Calculated properties

When acetylacetone (enol) adsorbed on amorphous WO3 with 4.1 OH per nm² (a model of tungsten's native oxide) (1.46 nm² cell, gas at 10 Pa) is calculated with transition-state theory on rev-vdW-DF2//r²SCAN+rVV10 (remark: not checked against measurements; one patch of a glass that a learned potential made), the log10 of the fractional coverage of physisorbed or chemisorbed intact molecules in equilibrium with the gas at 250 °C, not counting reactions is -6.9. We ran transition-state theory on optB88-vdW//r²SCAN+rVV10 on trimethylaluminium adsorbed on a full inhibitor layer of butanethiol (bound by BuSH → C4H9S* + ½ H2; 5.7 per nm²) on clean (0001) surface of ruthenium (at a gas pressure of 10 Pa, in a 1.57 nm² simulation cell) (remark: not checked against measurements; with estimated vibrations) and found that its log10 of the fractional coverage of physisorbed or chemisorbed intact molecules in equilibrium with the gas at 250 °C, not counting reactions is -7.6. We ran transition-state theory on optB88-vdW//r²SCAN+rVV10 on bis(ethylcyclopentadienyl)ruthenium adsorbed on a full inhibitor layer of aniline (bound by aniline + OH* → C6H6N* + H2O; 4.2 per nm²), less one molecule per cell, on OH-covered Cu$_2$O(100) (5.6 bridging OH per nm²), a model for native Cu oxide (at a gas pressure of 10 Pa, in a 1.43 nm² simulation cell) (remark: not checked against measurements; with estimated vibrations) and found that its log10 of the fractional coverage of physisorbed or chemisorbed intact molecules in equilibrium with the gas at 250 °C, not counting reactions is -5.6. When HfCl4 adsorbed on a full inhibitor layer of ethanol (bound by EtOH + OH* → C2H5O* + H2O; 5.4 per nm²), less one molecule per cell, on amorphous Al2O3 with 7.2 OH per nm² (1.11 nm² cell, gas at 10 Pa) is calculated with transition-state theory on r²SCAN+rVV10 (remark: not checked against measurements; one patch of a glass that a learned potential made; the slab has a lower form; with estimated vibrations), the log10 of the fractional coverage of physisorbed or chemisorbed intact molecules in equilibrium with the gas at 250 °C, not counting reactions is -0.1.